monoclinic HfO2 in P21/c, Nb on Hf's site next to interstitial H, net spin 1 μB at charge +1 and 0 μB at charge 0, in a metastable form at charge +1 | DD-r²SCAN (remark: a lower electronic state was found; the host also self-traps holes; such values missed their lab check) | classical (Franck-Condon) emission energy for radiative hole capture at charge 0 1.06 eV | optical ionization energy (vertical) for hole detrapping from charge +1 6.57 eV
monoclinic zirconia, N interstitial defect (N(i)), spin magnetic moments of 1 and 0 μB in charge states +2 and +1, respectively | HSE (remark: the host also self-traps holes; such energies were too low in their lab check) | classical (Franck-Condon) emission energy for radiative hole capture at charge +1 0.37 eV | optical ionization energy (vertical) for hole detrapping from charge +2 4.18 eV
zinc-blende GaP in F-43m, Mo on Ga's site, net spin 2 μB at charge +1 and 1 μB at charge 0 | DD-r²SCAN (remark: such values missed their lab check) | vertical optical emission energy, conduction band to defect, charge +1 before capture 1.24 eV | E_abs for electron photoemission to the conduction band from q = 0 (vertical) 1.42 eV | classical (Franck-Condon) emission energy for radiative hole capture at charge 0 0.93 eV | optical ionization energy (vertical) for hole detrapping from charge +1 1.11 eV
HfZrO4 (HZO) in Pc, monoclinic, oxygen divacancy (v(O)–v(O)), on the O site with 2 Hf + 1 Zr neighbours at a mean 2.11 Å and the O site with 2 Hf + 2 Zr neighbours at a mean 2.19 Å, net spin 1 μB at charge +3 and 0 μB at charge +2, metastable configuration at charge +3 | HISS (remark: one charge is never the lowest (negative U); the pair isn't bound at some charges; such values missed their lab check) | vertical optical emission energy, conduction band to defect, charge +3 before capture 1.26 eV | E_abs for electron photoemission to the conduction band from q = +2 (vertical) 3.37 eV
wurtzite gallium nitride, Mg–Zn complex (Mg(Ga)–Zn(Ga)), spin magnetic moments of 2 and 1 μB in charge states 0 and -1, respectively | HSE (remark: depends on the cell's size; such energies were too low in their lab check) | vertical optical emission energy, conduction band to defect, charge 0 before capture 2.81 eV | E_abs for electron photoemission to the conduction band from q = -1 (vertical) 3.16 eV | optical ionization energy (vertical) for hole detrapping from charge 0 0.40 eV
zinc-blende GaAs in F-43m, Tc on Ga's site, net spin 1 μB at charge +1 and 0 μB at charge 0 | HISS (remark: such values missed their lab check) | vertical optical emission energy, conduction band to defect, charge +1 before capture 1.43 eV | E_abs for electron photoemission to the conduction band from q = 0 (vertical) 1.59 eV | classical (Franck-Condon) emission energy for radiative hole capture at charge 0 0.13 eV | optical ionization energy (vertical) for hole detrapping from charge +1 0.29 eV
silicon-I, As–As complex (As(Si)–As(Si)), spin magnetic moments of 1 and 0 μB in charge states +1 and 0, respectively | HSE (remark: it has rearranged away from the named sites; the pair isn't bound at some charges; such energies were too low in their lab check) | vertical optical emission energy, conduction band to defect, charge +1 before capture 0.16 eV | E_abs for electron photoemission to the conduction band from q = 0 (vertical) 1.06 eV | classical (Franck-Condon) emission energy for radiative hole capture at charge 0 0.07 eV | optical ionization energy (vertical) for hole detrapping from charge +1 0.98 eV
alpha-alumina in R-3c, rhombohedral, As incorporated on the O sublattice (As(O)), spin magnetic moments of 0 and 1 μB in charge states +3 and +2, respectively, metastable in charge state +3 | HSE (remark: it has rearranged away from the named sites; one charge is never the lowest (negative U); such energies were too low in their lab check) | vertical optical emission energy, conduction band to defect, charge +3 before capture 2.84 eV | E_abs for electron photoemission to the conduction band from q = +2 (vertical) 7.07 eV | classical (Franck-Condon) emission energy for radiative hole capture at charge +2 1.04 eV | optical ionization energy (vertical) for hole detrapping from charge +3 5.27 eV